Calculated properties

According to r2SCAN + T-matrix, Ti on C's site in 3C-SiC (space group F-43m) (charge +1, 1 unpaired electron, Ti relaxed off the site, like an interstitial beside a vacancy) (remark: not checked against measurements; the defect's scattering is probably a little low; a charged defect's resonance can depend on the cell's size; leaves out scattering by the defect's spin or reorientation) has a lowest resonant phonon-scattering frequency, sharp or broad, from the scattering phase shifts of 4.9 THz.
At the optB88-vdW//rev-vdW-DF2 level, the formation of HfBr* and HBr* from HfBr2* and H* on the silicon-terminated HfSi(210) surface (indexed with b < c < a) (remark: this method puts whole depositions too far uphill) shows a reaction energy relative to isolated adsorbed species, without coadsorbate interactions of 2.52 eV.
According to ωB97M-V/SMD//B3LYP-D4, the aqueous reaction of HF with GeF3-NH2 (a model cluster for the oxidised surface of germanium nitride) that breaks the Ge–N bond (3 extra explicit H2O, [etchant] = 1 M, associative pathway) (remark: this method missed its lab check; no saddle was found, so a constrained structure stands in for it) has a Gibbs free energy of the first transition state (Ge-F bond formation and 2 H transfers) relative to the separated reactants at 25 °C of 31.7 kJ/mol.
According to HSE06 on r2SCAN geometries, a Zn atom (with a share of the trapped electrons; neighbours O at 1.95, 2.01 and 2.04 Å; nearest metal In at 2.60 Å; 4.8 Å from the defect) at interstitial H (charge -1; as a hydroxyl; nearest metals Ga at 2.5 Å, Zn at 2.7 Å, Ga at 2.8 Å, Zn at 2.9 Å and In at 2.9 Å) in amorphous phase of In-Ga-Zn-O with 1:3:6 cation stoichiometry (remark: such values missed their lab check; a learned potential made the glass; metals trap two of the electrons, and in HSE06 such forms are almost never as stable as charge +1; includes a lasting rearrangement of the glass) has a ⁶⁷Zn quadrupole coupling constant (C_Q) of 19.7 MHz and an EFG asymmetry parameter η of 0.47.